First-principles data

Q: What does DFT-r2SCAN give for a Ba2Hf7O16(11-23) slab [R-3]?
A: The surface energy is 0.9 J/m2.